First-principles data

RPBE//rev-vdW-DF2 run on SiH3CH3* → CH3* + SiH3* on acac-precovered (1.9 nm⁻²) Ni/Si-terminated NiSi(111), 1.54 nm² cell, acac: acetylacetonate (remark: not checked against measurements) finished: energy change of the surface reaction, each species adsorbed on its own = -0.78 eV
RPBE//rev-vdW-DF2 run on the reaction Ti(CH3)Cl3* → Ti(CH3)Cl2* + Cl* on Si/Ti-terminated C54-TiSi2(131) (axes a < b < c) (remark: this method puts whole depositions too far uphill) finished: energy change of the surface reaction, each species adsorbed on its own = -1.19 eV